crystal & symmetry & case & method & remark & result \\
\hline
CdBeGe$_{2}$As$_{4}$ & I-4 & point defect Sb$_{Ge}$ (site 1 of 2), 1 out of 10 & r²SCAN & doubtful: the moment doesn't fit the electron count, so bands are partly filled on this k-mesh & net spin moment of the cell 0.630 μB; largest spin moment on one atom 0.054 μB \\
cesium uranate & Cmmm & point defect Va$_{O}^{×}$ (4-fold site), periodic cell with 28 atoms & SCAN+rVV10 & - & net spin moment of the cell 2 μB; largest spin moment on one atom 0.564 μB \\
Al$_{2}$CoS$_{4}$ & I4$_{1}$/amd & point defect Hg$_{Al}$, 1 out of 8 & optB88-vdW & not the ground state; doubtful: the moment doesn't fit the electron count, so bands are partly filled on this k-mesh & net spin moment of the cell 11.43 μB; largest spin moment on one atom 2.265 μB \\
HfSi$_{2}$C$_{3}$ & Imm2 & point defect Lu$_{Hf}$, 1 out of 9 & r²SCAN & - & net spin moment of the cell 0.998 μB; largest spin moment on one atom 0.186 μB \\
MgO2 & Pa-3 & Re substituting for Mg, 1 in 8 & vdW-DF & - & net spin moment of the cell 1.043 μB; largest spin moment on one atom 0.622 μB \\
geikielite (magnesium titanate) & - & point defect As$_{Ti}$, 1 out of 8 & PBEsol & - & net spin moment of the cell 0.998 μB; largest spin moment on one atom 0.204 μB \\
Ti$_{3}$Cu$_{2}$O$_{8}$ & C2/m & point defect Va$_{Ti}^{×}$ (site 1 of 2), periodic cell with 26 atoms & r²SCAN & not the ground state & net spin moment of the cell 0.061 μB; largest spin moment on one atom 0.029 μB \\
Mg2TiO4 & P4122 & Bi substituting for Mg (6-fold site), 1 in 8 & rSCAN & - & net spin moment of the cell 1 μB; largest spin moment on one atom 0.726 μB \\
ZnAg$_{2}$Cl$_{4}$ & I-4 & point defect Se$_{Cl}$, with 12.5% selenium & PBEsol+D3 & - & net spin moment of the cell 1 μB \\
akimotoite (MgSiO3) & R-3 & Re substituting for Si, 1 in 8 & LAK & - & net spin moment of the cell 3 μB; largest spin moment on one atom 2.609 μB \\
2H-CuYO$_{2}$ & - & point defect Er$_{Y}$, 1 out of 8 & r²SCAN & - & net spin moment of the cell 3 μB; largest spin moment on one atom 2.909 μB \\
FeKSe$_{2}$ & C2/c & point defect Ti$_{Fe}$, 1 out of 8 & PBEsol & doubtful: the moment doesn't fit the electron count, so bands are partly filled on this k-mesh & net spin moment of the cell 3.831 μB; largest spin moment on one atom 2.827 μB \\
epsilon-Al$_{8}$Fe$_{5}$ & - & point defect Sb$_{Al}$ (12-fold site), 1 out of 16 & PBEsol & doubtful & net spin moment of the cell 13.95 μB \\
InMn$_{8}$Nb$_{3}$ & P3m1 & point defect W$_{Nb}$ (next to 1 In, 12 Mn and 3 Nb), 1 out of 9 & PBEsol & doubtful & net spin moment of the cell 0.001 μB; largest spin moment on one atom 0.000 μB; spin polarisation near the Fermi level 0.19 % \\
RbCaH3 & Pm-3m & Y substituting for Ca, 12.5% Y & mBJ & doubtful & net spin moment of the cell 0.000 μB; largest spin moment on one atom 0.000 μB \\
copper metasilicate & Pmma & point defect Al$_{Si}$, with 25% aluminum & vdW-DF & not the ground state & net spin moment of the cell 3 μB; largest spin moment on one atom 0.467 μB \\
CuAsO$_{4}$ & I-4 & point defect Zn$_{Cu}$, 1 out of 4 & r2SCAN+D3(BJ)-ATM & - & net spin moment of the cell 1 μB; largest spin moment on one atom 0.159 μB \\
Y$_{2}$C$_{3}$N$_{6}$ & R-3c & point defect Ti$_{Y}$, 1 out of 8 & r²SCAN & - & net spin moment of the cell 1 μB \\
Rb2MgCdF6 & P4/mmm & neutral Rb vacancy, 40-atom cell & HSE06 & doubtful & net spin moment of the cell 1 μB \\
NbKRb$_{2}$O$_{4}$ & I-42m & point defect H$_{i}^{×}$, periodic cell with 32 atoms & HLE17 & doubtful & net spin moment of the cell 1 μB \\
monoclinic calcium carbide-III & - & point defect B$_{C}$ (5-fold site), 1 out of 16 & r²SCAN & - & net spin moment of the cell 1 μB; largest spin moment on one atom 0.181 μB \\
GeCu$_{2}$O$_{4}$ & C2/c & point defect Zn$_{Ge}$, 1 out of 4 & MS2 & - & net spin moment of the cell 0.001 μB; largest spin moment on one atom 0.558 μB \\
In$_{4}$NP$_{3}$ & Amm2 & point defect Va$_{In}^{×}$ (next to 4 P), periodic cell with 32 atoms & PBEsol & doubtful & net spin moment of the cell 0.483 μB; largest spin moment on one atom 0.057 μB \\
RbSnCl3 & R-3 & Tl substituting for Sn, 25% Tl & optB88-vdW & - & net spin moment of the cell 1 μB; largest spin moment on one atom 0.306 μB \\
Sr$_{3}$BSbO$_{3}$ & P6$_{3}$/mmc & point defect Se$_{Sb}$, 1 out of 6 & r²SCAN & - & net spin moment of the cell 0.909 μB; largest spin moment on one atom 0.020 μB \\
chalcopyrite CuAlSe2 & I-42d & Pd substituting for Cu, 1 in 16 & TM & - & net spin moment of the cell 1 μB; largest spin moment on one atom 0.463 μB \\
ScTl2InBr6 & R3 & S substituting for Br (site 2 of 2), 1 in 18 & LDA & - & net spin moment of the cell 0.999 μB; largest spin moment on one atom 0.439 μB \\
CaSrNI & P-6m2 & point defect Va$_{Sr}^{×}$, periodic cell with 32 atoms & PBEsol & - & net spin moment of the cell 2 μB; largest spin moment on one atom 0.492 μB \\
MgHf2O5 & Cmc21 & neutral H interstitial, 32-atom cell & r2SCAN+rVV10 & - & net spin moment of the cell 1 μB; largest spin moment on one atom 0.100 μB \\
Rb4K2Fe2O5 & Cm & In substituting for Fe (site 1 of 2), 1 in 4 & r²SCAN & - & net spin moment of the cell 5 μB; largest spin moment on one atom 3.486 μB \\
Al$_{3}$InBAs$_{5}$ & R3m & point defect Pb$_{In}$, 1 out of 4 & r²SCAN & doubtful: the moment doesn't fit the electron count, so bands are partly filled on this k-mesh & net spin moment of the cell 0.556 μB; largest spin moment on one atom 0.091 μB \\
MgZrNb2O8 & C2 & neutral Mg-on-Nb antisite (site 2 of 2), 24-atom cell & r2SCAN+rVV10 & - & net spin moment of the cell 3 μB; largest spin moment on one atom 0.751 μB \\